DFT results

| Formula | Space group | Method | Separation of the two highest valence bands in the VBM spin channel [eV] |
|---|---|---|---|
| CdFe2F6 | P42/mnm | r2SCAN+U | 0.00 |